NaTl2BiF6 (space group C2/c); r2SCAN+rVV10; formation energy: -2.4 eV per atom
nickel carbonate (space group R-3c); r²SCAN; formation energy: -1.4 eV per atom; vs experimental value: formation enthalpy = -689.1 kJ/mol (single crystal, 298 K)